SnH3BrClF [Pnma, #62] by TASK -> calculated band gap 3.4 eV